Calculated properties

Crystal & Symmetry & System & Theory & Remark & Result \\
\hline
Bi4Mn2CaBa & P4mm & +1% biaxial strain in the (100) plane & GGA-PBEsol & not the ground state; doubtful & near-Fermi-level density of states (DOS, window half-width ≈ 0.2 eV) 0.684 states/eV per atom \\
NiSi & P63/mmc & started as wurtzite & GGA-PBE & - & near-Fermi-level density of states (DOS, window half-width ≈ 0.2 eV) 0.500 states/eV per atom; average band velocity magnitude at EF 6.835 10⁵ m/s; relative energy vs. the P213 polymorph 382.8 meV/atom \\
Ag3Ni2 & P-3m1 & - & GGA-PBE & doubtful & near-Fermi-level density of states (DOS, window half-width ≈ 0.2 eV) 0.945 states/eV per atom; degree of spin polarisation around EF -32.18 % \\
NbTiO4 & I-4m2 & - & GGA-PBEsol & - & near-Fermi-level density of states (DOS, window half-width ≈ 0.2 eV) 0.602 states/eV per atom; degree of spin polarisation around EF 69.58 %; max. atomic spin moment ms 0.462 μ_B \\
Hf2CoNi2Si4 & Imm2 & at 6 GPa & GGA-PBE & - & near-Fermi-level density of states (DOS, window half-width ≈ 0.2 eV) 0.461 states/eV per atom \\
InZr3N4 & Pm-3m & - & GGA-PBE & - & near-Fermi-level density of states (DOS, window half-width ≈ 0.2 eV) 0.305 states/eV per atom; arithmetic mean of the Voigt and Reuss shear moduli 105.3 GPa; Hill-averaged Young's modulus 270.6 GPa; elastic modulus C11 403.4 GPa; elastic modulus C12 113.3 GPa; elastic modulus C44 84.74 GPa \\
MnVZrSc & Pmmm & +6.75% shear strain between [100] and [010] & GGA-PBEsol & not the ground state & near-Fermi-level density of states (DOS, window half-width ≈ 0.2 eV) 1.370 states/eV per atom; average band velocity magnitude at EF 2.363 10⁵ m/s; degree of spin polarisation around EF -29.28 %; max. atomic spin moment ms 1.735 μ_B; ΔE vs. the undeformed cell 9.147 meV/atom; shear stress τ 2.753 GPa \\
TiAgRb2F6 & Fm-3m & - & r²SCAN+rVV10 & doubtful: the average over energy may be far from the value at the Fermi level itself, and can even change the other way & near-Fermi-level density of states (DOS, window half-width ≈ 0.2 eV) 0.768 states/eV per atom \\